Ta-O scission by HO$_{2}$⁻(aq) (no O-O scission in the anion, Ta$_{2}$O$_{5}$ modeled as the cluster TaO(OH)$_{2}$-OTaO(OH)$_{2}$), 3 extra explicit H2O, [etchant] = 1 M, incoming ligand coordinates to the metal first | ωB97M-V/SMD//B3LYP-D4 (remark: this method missed its lab check; rough, as its top isn't a saddle; the metal has fewer neighbors than in many solids, so may react far more easily than its film; the metal may hold too few waters; ωB97M-V's barriers on metals are below measured ones; forms with a further bridge, which can be much lower, were left out) | effective activation Gibbs energy at 25 °C (maximum rise above the lowest preceding minimum, reactants and off-path minima included) 65.4 kJ mol⁻¹ | decadic logarithm of the Eyring–Polanyi rate per bond in s⁻¹ at 25 °C with etchant at 1 mol dm⁻³ 1.3
release of N,N'-dimethylacetamidinate from adsorbed Al(Me-amd)Cl2 as Me-amd*, leaving AlCl2*, on Al/Sc-terminated Al3Sc(111), Me-amd: N,N'-dimethylacetamidinate | harmonic transition-state theory on RPBE//rev-vdW-DF2 | 300 °C reverse rate constant per site at unit coverages, log10(k/s⁻¹) 10.9 | reactive sticking coefficient at 300 °C (log10) -11.8
Ta2Se8I (I422), r2SCAN structure | GGA-PBEsol (remark: without dispersion, so weakly bound layers or chains may lie too far apart) | Fermi velocity averaged over the Fermi surface 4.90 ×10⁵ m/s
bare Co(0001) surface, ordered monolayer of the thiol C11H24OS (R-SH → RS* + ½ H2, R = 11-hydroxyundecyl), packing density 3.81 molecules/nm², 1 per supercell | r2SCAN+rVV10 on rev-vdW-DF2 geometries (remark: not checked against measurements) | reaction energy per molecule relative to the uncoated surface and gas-phase molecules (negative = favorable) -2.60 eV | work function of the bare surface 5.12 eV
the gas-phase dissociative ionization e⁻ + FeCl(CO)2 → Fe(CO)2 + Cl⁺ + 2 e⁻ | ωB97M-V//ωB97X-D3(BJ) (remark: not checked against measurements; unsure, as CCSD(T) disagrees; the double hybrid and the other functionals disagree; a ground state's spin is unsure) | thermodynamic threshold energy at 0 K 17.27 eV
Ge, In substitutional, charge state -1 | r²SCAN | distance between In and its 4 nearest Ge neighbours 2.56 Å | radial force constant k$_{r}$ between In and each of its 4 nearest Ge neighbours 7.2 eV/Å²
H-covered Si(001)-2×1 with rebonded SB steps, reaction H* + H* → H2(g) (recombinative desorption) at two neighbouring rebonded atoms at a step's foot (Si-H and Ge-H), 4.73 nm² cell | transition-state theory on r2SCAN+rVV10 (remark: this method missed its lab check on barriers) | common logarithm of the reaction rate constant over the barrier (s⁻¹) at T = 400 °C -0.5 | common logarithm of the reaction rate constant over the barrier (s⁻¹) at T = 600 °C 2.9 | common logarithm of the reaction rate constant over the barrier (s⁻¹) at T = 800 °C 5.1 | common logarithm of the reaction rate constant over the barrier (s⁻¹) at T = 1000 °C 6.6
glassy InGaZnO$_{4}$, O atom (bonded to 1 In, 1 Ga and 1 Zn; 3.94 Å from the defect) at an O vacancy holding two H (charge 0; as two H on metals; the missing O was bonded to 2 In and 1 Ga; nearest metals In at 2.0 Å, Ga at 2.0 Å, In at 2.9 Å, Ga at 3.6 Å and Ga at 3.9 Å) | LAK on r2SCAN geometries (remark: such values missed their lab check; a learned potential made the glass; includes a lasting rearrangement of the glass) | oxygen-17 quadrupolar coupling C_Q 4.28 MHz
α-quartz SiO$_{2}$ (P3$_{2}$21, no. 154), Ir interstitial, net spin moment: 0 μB for charge -1, 1 μB for charge -2, metastable defect configuration for charge -1 | HISS (remark: this method missed its lab check) | (-/2-) CTL above the VBM 6.86 eV | (-/2-) CTL below the CBM 2.11 eV
amorphous gallium-zinc oxide (1:2 Ga:Zn), Zn atom (bonded to 4 O; 3.91 Å from the defect) at an O vacancy (charge 0; the missing O was bonded to 2 Ga and 1 Zn; nearest metals Ga at 1.6 Å, Ga at 1.6 Å, Zn at 2.9 Å, Zn at 3.4 Å and Zn at 3.4 Å) | LAK on r2SCAN geometries (remark: such values missed their lab check; a learned potential made the glass; includes a lasting rearrangement of the glass) | ⁶⁷Zn quadrupole coupling constant (C_Q) -20.4 MHz
Ru(0001), with a full layer of H in fcc hollows versus methylated amorphous SiO2 (a model of SiOCH), with 2.8 Si-CH3 and 1.4 OH per nm², initial uptake of bis(ethylcyclopentadienyl)ruthenium with no inhibitor, at 10 Pa precursor | transition-state theory on r2SCAN+rVV10 (no better than guessing on published processes) (remark: this method missed its lab check on sticking probabilities; first steps on ideal surfaces, not a film's selectivity; one patch of a glass that a learned potential made; the slab may have a lower form; this approach missed its lab check on selectivity; uptake on H-covered Ru may be too high; uptake on SiOCH may be too high) | log10 of the uptake rate on H-covered Ru over that on SiOCH (250 °C) 6.9 | log10 of the uptake rate on H-covered Ru over that on SiOCH (350 °C) 5.0
rearranged F-bearing amorphous Al$_{2}$O$_{3}$ surface at an adsorbed HF coverage of 1.8 nm⁻², 1.11 nm² surface cell | r2SCAN+rVV10 (remark: a rebuilt layer, which a real surface needn't reach; one patch of a glass that a learned potential made) | E$_{vac}$(modified) − E$_{vac}$(unmodified), each relative to the potential deep in the slab -0.35 eV